Calculated properties

Formula  Symmetry  Functional  Reflectivity for light of wavelength 450 nm [%]  Reflectivity for light of wavelength 550 nm [%]  Reflectivity for light of wavelength 633 nm [%]  Reflectivity for light of wavelength 650 nm [%]
BaMg2IrZn  P4/mmm  r2SCAN  41  38  34  32
Ba2Mg3Ag2  C2/m  r2SCAN  68  64  67  68
LaPt3As  P4/nmm  r2SCAN  54  47  50  49
Ca5Sn3  I4/mcm  r2SCAN  52  57  52  51
Rh2Zn5  Pbam  r2SCAN  37  49  54  54
CaYPd4Al2  P-6m2  r2SCAN  39  51  70  71
Ti5ZnSb3  P63/mcm  r2SCAN  39  47  50  51
ZrNi4Si2  P42/mnm  r2SCAN  46  51  60  62
La3Ni2Ru2P4  P-3m1  r2SCAN  43  42  41  40
Ca3SiN  Pm-3m  r2SCAN  25  18  11  11
Y4CuSe2S  P2/m  r2SCAN  24  33  41  43
Mg8RhPd2  Immm  r2SCAN  58  57  67  69
Ti4Sn2N  Pbam  r2SCAN  47  50  52  53
W5Si3  I4/mcm  r2SCAN  51  52  58  59
Zr2NbRu5Si2  P4/mbm  r2SCAN  56  55  54  54
Mg8Ir2In  Cm  r2SCAN  64  60  62  63
U5Re3C8  P4/mbm  r2SCAN  46  47  50  51
Y2C2Se  C2/c  r2SCAN  30  36  47  48
TiZnSn  Amm2  r2SCAN  45  52  54  53
YMgNi4Sn2  R-3m  r2SCAN  38  50  55  56
LaCuAg  C2/m  r2SCAN  44  53  58  58
Ni3IrGe2  Pmc21  r2SCAN  49  52  54  54
Cs4TlPb3F12  Im-3m  r2SCAN  6  5  3  3
Y5Rh4In  P4/mmm  r2SCAN  41  42  49  51